HSE12s predicts that iridium pernitride (space group P2<sub>1</sub>/c) (-1% uniaxial strain along [010]) has a computed VBM–CBM gap of 1.0 eV.
DFT (PBEsol) gives Cu4 O3 (space group I4<sub>1</sub>/amd) (-1.5% uniaxial strain along [100]) a magnetic moment per atom of 0.1 μB per atom.
DFT-LDA predicts that C5 Ru1 Se5 (space group C2/c) (at 2 GPa) has a hole effective mass (harmonic mean over directions) of 0.962 m_0.
DFT (r2SCAN) gives SrNiAgSi (space group R3m) a computed VBM–CBM gap of 0.0 eV.
DFT (r2SCAN) gives Sr3Ga2Cu2O5Se2 (space group I4/mmm) (-0.5% uniaxial strain along [100]) an E<sub>strained</sub> − E<sub>unstrained</sub> of 0.127 meV atom⁻¹ and a σ (uniaxial, tension positive) of -0.522 GPa.
DFT (r2SCAN) gives HfO2 (space group Pca21) a m<sub>e</sub>* of 1.88 m_0.
rVV10 gives gallium (space group Pm-3n) (remark: doubtful: differences from other cells or methods may come from unequal k-meshes, smearings or other settings) an electronic density of states near the Fermi level (within about 0.2 eV) of 0.394 states/eV per atom.
RPA@PBEsol predicts that Fe3 V1 (space group Pm-3m) (remark: doubtful: it includes the strain energy of another functional's geometry) has a ΔE<sub>f</sub> of 0.0 eV/atom.